{"formula": "Y10Sn3Sb3", "sg": "P-62m", "xc": "DFT-r2SCAN", "states at the Fermi level per eV per atom of its element (Y 4d)": 0.92, "states at the Fermi level per eV per atom of its element (Sn 5s)": 0.005, "states at the Fermi level per eV per atom of its element (Sn 5p)": 0.085, "states at the Fermi level per eV per atom of its element (Sb 5s)": 0.006, "states at the Fermi level per eV per atom of its element (Sb 5p)": 0.062}